Y3Ni4B4C3 (space group I4/mmm) by PBE => net magnetization 0.00 μ_B/atom